## Ba₂MgSn₆ (space group #164), (11-20)-oriented surface, 10.4 Å film
MACE-MPA-0 (machine-learned potential) results
surface formation energy: 0.45 J m⁻²

## La₃Ru₂ (space group #167)
SCAN+rVV10 results
DOS near E_F (about ±0.4 eV): 0.601 states/eV per atom

## LiNbO3-type ZnTiO₃ (space group #161), Ir_Ti, 1 in 8
HSE06 results
remark: doubtful: differences from other cells or methods may come from unequal k-meshes, smearings or other settings
largest on-site spin moment: 0.591 μB

## AgCrTiS₄ (space group #10), Mg_Ag (site 1 of 2), 1 in 4
r2SCAN results
remark: doubtful: it includes the strain energy of another functional's geometry
substitution energy E_sub: -2.50 eV

## Fr3KCl4 (space group Cmmm)
PBEsol results
calculated band gap: 4.15 eV

## Pd₂Sn₃ (space group #194), (0001)-oriented surface, 6.5 Å film
mBEEF results
surface formation energy: 0.82 J m⁻²

## Ce2Fe2O3S2 (space group I4/mmm)
rMS-RPBEl results
remark: doubtful
DOS near E_F (about ±0.2 eV): 1.117 states/eV per atom
electron spin polarization in an energy window around E_F: -87.79 %
largest on-site spin moment: 3.181 μB

## Zn₃HgSSeTe₂ (space group #42)
r2SCAN results
average electron effective mass: 0.10 m0

## Be₂CuGaSe₄ (space group #121)
r2SCAN results
elastic stiffness constant C44: 54.39 GPa
VRH Poisson's ratio: 0.269
longitudinal sound velocity v_l (polycrystalline): 5.151 km s⁻¹
isotropic aggregate V_S: 2.897 km s⁻¹
Debye temperature derived from elastic moduli: 356.4 K

## hcp Co, Ga_Co, 1 in 36
r2SCAN+rVV10 results
remark: doubtful
total spin moment m_s of the cell: 60.24 μB

## Mg₂Si (space group #189), (10-10)-oriented surface, 6.1 Å film
r2SCAN results
nearest-neighbor distance averaged over all atoms: 2.660 Å
height difference between the highest and lowest nuclei in the film: 4.527 Å
minimum interatomic distance: 2.610 Å

## Y2AgAl8 (space group Cmmm), Zn substituting for Al (site 2 of 3), 1 in 24
PBEsol results
DOS near E_F (about ±0.4 eV): 0.330 states/eV per atom

## SrCuMnGe₂ (space group #119), (1 0 0)-oriented surface, 6.3 Å film
PBEsol+DMFT results
maximum long-time d-shell magnetic moment in the paramagnetic phase: 3.429 μB
maximum instantaneous local moment of a d shell: 3.578 μB

## Bi2SO6 (space group C2/c), H substituting for O (site 1 of 3), 4.17% H
LDA results
total spin moment m_s of the cell: 1 μB
largest on-site spin moment: 0.479 μB

## HBiSe2O6 (space group Cmc21)
r2SCAN+D3(BJ) results
mean atomic volume: 16.7 Å^3/atom

## AsS₂, 2D slab
vdW-DF-C09 results
VBM depth below vacuum: 5.46 eV

## MgAu₂Ga (space group #194), (10-10)-oriented surface, 11.4 Å film
r2SCAN+SOC results
remark: doubtful: it includes the strain energy of another functional's geometry
surface formation energy: 1.33 J m⁻²

## Sr₂MgIr₃Sb₄ (space group #115), V_Sb⁰ (site 1 of 3), 30-atom cell
r2SCAN results
mean outward relaxation of the nearest neighbours around the defect: 0.052 Å
maximum host-atom displacement: 0.125 Å

## In₃Sn₄ (space group #139), Si_In (next to 8 In and 4 Sn), 1 in 15
HSE06 results
DOS near E_F (about ±0.4 eV): 0.425 states/eV per atom

## Cu₂CoCrO₄ (space group #12), Cl_O (next to 3 Co and 1 Cu), 1 in 16
optB88-vdW results
largest on-site spin moment: 2.642 μB

## Ba₃CrN₃ (space group #176), O_N, 1 in 12
WC results
DOS near E_F (about ±0.4 eV): 0.250 states/eV per atom
electron spin polarization in an energy window around E_F: 10.85 %
total spin moment m_s of the cell: 0.943 μB
largest on-site spin moment: 0.874 μB

## Sr₂CrNbO₆ (space group #12), V_O⁰ (5-fold site), 30-atom cell, from the pure elements
r2SCAN results
remark: not the ground state
formation energy: 5.97 eV

## CaMgAgGa (space group #216), (1 1 0)-oriented surface, 12.2 Å film
vdW-DF3-opt2 results
DOS near E_F (about ±0.2 eV): 0.509 states/eV per atom

## Mg₂SeTe (space group #123), (1 1 0)-oriented surface, 11.4 Å film
mBEEF results
surface formation energy: 0.15 J m⁻²

## Sc₄InAl (space group #187), (11-20)-oriented surface, 9.8 Å film
SOGGA results
remark: doubtful: it includes the strain energy of another functional's geometry
surface formation energy: 1.40 J m⁻²

## Hf₂TeSH₂Br₂ (space group #6)
optPBE-vdW results
enthalpy of mixing ΔH_mix from the R3m end members HfSHBr and HfTeHBr: 2.969 meV per atom

## VCo₃Se₄ (space group #215)
BEEF-vdW results
polycrystalline shear modulus in the Voigt-Reuss-Hill approximation: 19.39 GPa
aggregate Young's modulus Y (VRH): 51.25 GPa
elastic stiffness constant C11: 82.30 GPa
elastic stiffness constant C12: 30.65 GPa
elastic stiffness constant C44: 15.99 GPa

## NaC2O2 (space group P21/c), K substituting for Na, 1 in 8
HSE06 results
calculated largest energy gap near the Fermi level: 4.061 eV
calculated E_gap (HOMO-LUMO): 4.061 eV

## InMnF₃ (space group #40), (1 0 0)-oriented surface, 8.1 Å film
HSE06 results
remark: not the ground state
VBM depth below vacuum: 6.12 eV

## Ca2CdO3 (space group Immm), (001) surface, 10.0 Å film
SevenNet-l3i5+D3(BJ) (machine-learned potential) results
surface formation energy: 1.72 J m⁻²

## MgCu₂O₃ (space group #59), Al_Mg, 1 in 8
r2SCAN+SOC results
substitution energy E_sub: -0.99 eV

## chalcopyrite CuAlSe2 (space group I-42d)
DD-r2SCANH results
calculated largest energy gap near the Fermi level: 2.360 eV
calculated E_gap (HOMO-LUMO): 2.360 eV
observed: band gap 2.7 eV (chalcopyrite, 298 K)